Relaxed structures from a DFT study of the etch step (*Ge)GeH(OH)2 → *GeH + Ge(OH)2(g) (Ge(OH)2 leaving) on Ge(111), with one H on each top Ge atom

They can include metastable forms, forms that only their symmetry keeps from distorting, and reference structures, such as a clean host or a free molecule. Many lattices were held, and may come from another functional. Learned potentials proposed many of the starting structures, and made any amorphous part.

A slab (55 Ge, 20 H and 2 O atoms), relaxed in r2SCAN+rVV10 with the first 27 atoms held:
77
Lattice="11.9997 0 0 -5.9999 10.3921 0 0 0 27.5" pbc="T T F"
H 0 0 6
H 4 0 6
H 8 0 6
H -2 3.464 6
H 2 3.464 6
H 6 3.464 6
H -4 6.928 6
H 0 6.928 6
H 4 6.928 6
Ge 0 0 7.541
Ge 4 0 7.541
Ge 8 0 7.541
Ge -2 3.464 7.541
Ge 2 3.464 7.541
Ge 6 3.464 7.541
Ge -4 6.928 7.541
Ge 0 6.928 7.541
Ge 4 6.928 7.541
Ge 0 2.309 8.358
Ge 4 2.309 8.358
Ge 8 2.309 8.358
Ge -2 5.773 8.358
Ge 2 5.773 8.358
Ge 6 5.773 8.358
Ge -4 9.237 8.358
Ge 0 9.237 8.358
Ge 4 9.237 8.358
Ge 0.001 2.31 10.796
Ge 4.001 2.311 10.793
Ge 8.001 2.313 10.795
Ge -2.001 5.772 10.797
Ge 1.999 5.772 10.797
Ge 6.004 5.773 10.797
Ge -3.999 9.237 10.793
Ge 0 9.24 10.791
Ge 4.004 9.236 10.795
Ge 2.003 1.154 11.612
Ge 6.004 1.156 11.612
Ge 10.001 1.153 11.614
Ge 0 4.618 11.622
Ge 4.004 4.618 11.612
Ge 8.001 4.619 11.63
Ge -1.997 8.083 11.609
Ge 2.001 8.085 11.604
Ge 6.004 8.081 11.616
Ge -2.002 8.083 14.049
Ge 1.996 8.09 14.045
Ge 2.01 1.153 14.055
Ge 6.006 1.16 14.053
Ge 9.996 1.155 14.059
Ge -0.002 4.618 14.065
Ge 4.006 4.608 14.057
Ge 7.999 4.622 14.078
Ge 6.007 8.075 14.062
Ge 0.004 0 14.831
Ge 2.001 3.462 14.844
Ge 0.001 6.931 14.838
Ge 3.991 6.925 14.825
Ge -1.988 10.39 14.839
Ge 8 0 14.853
Ge -1.998 3.461 14.855
Ge 6.004 3.461 14.864
Ge -3.991 6.93 14.863
H 0.02 0.006 16.39
H 4.009 0.001 16.389
H -1.986 3.444 16.404
H 5.995 3.438 16.409
H 2.009 3.458 16.395
H -3.965 6.948 16.408
H 0.01 6.936 16.389
H 1.996 10.39 16.4
Ge 4.012 6.976 17.246
H 4.754 9.167 17.5
O 5.551 6.142 17.638
O 4.059 8.635 17.907
H 2.854 6.35 18.033
H 5.679 6.057 18.59

A slab (55 Ge, 20 H and 2 O atoms), relaxed in r2SCAN+rVV10 with the first 27 atoms held:
77
Lattice="11.9997 0 0 -5.9999 10.3921 0 0 0 27.5" pbc="T T F"
H 0 0 6
H 4 0 6
H 8 0 6
H -2 3.464 6
H 2 3.464 6
H 6 3.464 6
H -4 6.928 6
H 0 6.928 6
H 4 6.928 6
Ge 0 0 7.541
Ge 4 0 7.541
Ge 8 0 7.541
Ge -2 3.464 7.541
Ge 2 3.464 7.541
Ge 6 3.464 7.541
Ge -4 6.928 7.541
Ge 0 6.928 7.541
Ge 4 6.928 7.541
Ge 0 2.309 8.358
Ge 4 2.309 8.358
Ge 8 2.309 8.358
Ge -2 5.773 8.358
Ge 2 5.773 8.358
Ge 6 5.773 8.358
Ge -4 9.237 8.358
Ge 0 9.237 8.358
Ge 4 9.237 8.358
Ge 0.002 2.309 10.795
Ge 3.999 2.312 10.797
Ge 7.999 2.31 10.794
Ge -1.998 5.773 10.796
Ge 2.004 5.768 10.799
Ge 5.995 5.769 10.798
Ge -3.995 9.237 10.792
Ge -0.001 9.238 10.792
Ge 4.001 9.237 10.794
Ge 2.003 1.152 11.615
Ge 6 1.154 11.612
Ge 10.001 1.154 11.61
Ge 0.002 4.618 11.618
Ge 4.002 4.614 11.641
Ge 8.001 4.619 11.611
Ge -1.996 8.081 11.619
Ge 1.999 8.082 11.606
Ge 6.006 8.082 11.603
Ge 1.986 8.088 14.048
Ge 6.014 8.087 14.043
Ge 2.003 1.151 14.059
Ge 5.999 1.158 14.055
Ge 10.002 1.155 14.052
Ge 0.001 4.617 14.062
Ge 4.004 4.601 14.096
Ge 7.999 4.615 14.052
Ge -1.996 8.083 14.065
Ge 8.002 0.002 14.835
Ge -2 3.463 14.844
Ge -3.995 6.922 14.845
Ge 4.002 6.937 14.784
Ge -5.999 10.39 14.844
Ge 4.005 0.001 14.852
Ge 1.991 3.455 14.858
Ge 6.015 3.457 14.866
Ge 0.003 6.923 14.857
H 4.038 6.994 16.347
H 4.008 0.011 16.401
H 1.954 3.424 16.405
H 6.048 3.437 16.41
H 9.991 3.453 16.393
H -3.996 6.925 16.394
H 0.024 6.924 16.406
H 2.007 10.387 16.386
H 5.993 10.378 16.395
O 4.036 4.604 17.998
H 3.097 4.497 18.204
Ge 4.575 6.273 18.369
O 2.948 6.809 18.958
H 2.931 7.728 19.245
